First-principles data

When orthorhombic BiCoSe [Pmn2_1] is calculated with r2SCAN, the abs(CQ) for Co is 10.3 MHz, the highest nuclear quadrupole resonance frequency of cobalt is 2.10 MHz, the principal EFG component Vzz at the Se site is 9.35 ×10²¹ V/m² and the asymmetry parameter η of the Se EFG tensor is 0.89.

We ran r2SCAN+rVV10 on monoclinic Cs2GeS3 [C2/m] and found that its principal EFG component Vzz at the Ge site is -9.38 ×10²¹ V/m², its asymmetry parameter η of the Ge EFG tensor is 0.83, its abs(CQ) for Ge is 44.5 MHz and its highest nuclear quadrupole resonance frequency of germanium is 6.98 MHz.

When monoclinic Ca4Cl2Se3 [C2/m] is calculated with r2SCAN+rVV10, the hole effective mass along [010] is 0.54 m_0, the a-axis hole effective mass is 1.2 m_0 and the out-of-plane hole effective mass (⊥ ab) is 24 m_0.

When tetragonal IrMn3 [P4/mmm] is calculated with r2SCAN, the net magnetization is 0.78 T and the P(EF) is -37 %.

We ran r2SCAN on V5Mn4Rh [P4/mmm] and found that its volume per atom is 13.4 Å^3/atom.

We ran r2SCAN+U on monoclinic Cu2La2O5 [Cc] and found that its per-atom electron population of the occupied O(2p) states is 5.0 and its centre of gravity of the occupied O 2p states with respect to the top of the valence band is -2.70 eV.

When triclinic calcium vanadate fluoride [P-1] is calculated with r2SCAN shifted to the HSE06 gap, the direct absorption onset at α = 1 μm⁻¹ is 5.56 eV, the theoretical energy difference ΔE (absorption onset minus band gap) is 0.02 eV, the direct absorption onset at α = 10 μm⁻¹ is 5.64 eV, the direct optical absorption coefficient α at λ = 589 nm is 0.00 per μm and the η_max of an ideal 0.5 μm thick solar cell (direct transitions only) is 0.0 %.

We ran r2SCAN on orthorhombic Ir2O7Sr2 [Imma] and found that its E_f is -1.77 eV/atom.

We ran r2SCAN on cubic AgInScY [F-43m] and found that its real part of the dielectric constant at a wavelength of 633 nm is -0.36 and its absorptive part ε2 of the complex permittivity for 633 nm light is 13.

We ran r2SCAN on monoclinic AgGaMg3 [C2/m] and found that its Ga–Ga nearest-neighbor distance is 2.70 Å, its shortest Mg–Ag bond length is 2.79 Å and its shortest Mg–Ga bond length is 2.80 Å.

When tetragonal As3RbZn4 [P4/mmm] is calculated with r2SCAN, the ratio of bulk to shear moduli (K/G) is 1.77, the longitudinal sound velocity is 3.55 km s⁻¹, the shear sound velocity is 2.02 km s⁻¹, the average sound speed v_avg is 2.24 km s⁻¹, the Debye temperature TD is 237 K and the minimum lattice thermal conductivity is 0.53 W/m·K.

We ran r2SCAN on trigonal CTaW [P3m1] and found that its stiffness matrix element C11 is 542 GPa, its stiffness matrix element C12 is 146 GPa, its stiffness matrix element C13 is 194 GPa, its stiffness matrix element C33 is 551 GPa, its stiffness matrix element C44 is 159 GPa and its stiffness matrix element C14 is -36.0 GPa.

We ran r2SCAN on orthorhombic BeCdO2 [Pna2_1] and found that its E_f is -2.03 eV/atom.

When monoclinic Au2Y5 [C2/c] is calculated with r2SCAN, the bare plasma frequency ωpl is 1.46 eV, the RMS Fermi velocity is 1.74 ×10⁵ m/s, the resistivity–mean free path product (ρλ) is 44.2 ×10⁻¹⁶ Ω m², the minimum plasma frequency is 1.08 eV, the largest principal plasma frequency is 1.83 eV and the resistivity scaling figure of merit ρλ for the best axis is 29.8 ×10⁻¹⁶ Ω m².

We ran r2SCAN+rVV10 on cubic La4S3Se [Pm-3m] and found that its dip position in the reflection spectrum is 520 nm and its reflectance at the local minimum of the reflection spectrum is 17 %.

We ran r2SCAN+rVV10 on Cs2AgCdCl5 [Cmc21] and found that its E_f is -1.66 eV/atom.

We ran r2SCAN shifted to the HSE06 gap on cubic strontium yttrium tantalate [Fm-3m] and found that its n(0) is 1.95, its high-frequency dielectric constant ε∞ is 3.80, its 589 nm refractive index is 1.99, its Abbe number (νd) is 37, its direct absorption onset at α = 1 μm⁻¹ is 5.39 eV and its theoretical energy difference ΔE (absorption onset minus band gap) is 0.34 eV.

We ran r2SCAN+rVV10 on tetragonal Bi4Ca10O3 [I4/mmm] and found that its N(EF) including spin-orbit coupling is 0.39 per eV per atom.

We ran HSE06 on monoclinic H6I2N2Sr [C2/m] and found that its theoretical Eg (direct) is 4.93 eV, its theoretical electronic band gap Eg with SOC included is 4.69 eV and its theoretical direct band gap with SOC is 4.69 eV.

We ran r2SCAN+U on monoclinic NiO8P2Sr2 [P2_1/c] and found that its theoretical Eg (direct) is 4.24 eV.

We ran r2SCAN on MgRh2Zn6 [C2/m] and found that its principal EFG component Vzz at the Mg site is 1.75 ×10²¹ V/m², its asymmetry parameter η of the Mg EFG tensor is 0.13, its abs(CQ) for Mg is 8.40 MHz, its highest nuclear quadrupole resonance frequency of magnesium is 2.51 MHz, its principal EFG component Vzz at the Rh site is 3.92 ×10²¹ V/m² and its asymmetry parameter η of the Rh EFG tensor is 0.69.

We ran r2SCAN on Ca2Pt6AlB [R-3m] and found that its average Ca Bader charge is 1.45 e, its average Pt Bader charge is -0.88 e, its average Al Bader charge is 2.05 e and its average B Bader charge is 0.35 e.

When cubic H6IrNaSr [F-43m] is calculated with r2SCAN shifted to the HSE06 gap, the direct absorption onset at α = 10 μm⁻¹ is 5.69 eV, the direct optical absorption coefficient α at λ = 589 nm is 0.00 per μm and the η_max of an ideal 0.5 μm thick solar cell (direct transitions only) is 0.0 %.

When tetragonal Al21Pd8 [I4_1/a] is calculated with r2SCAN, the density of electronic states at εF is 0.23 per eV per atom.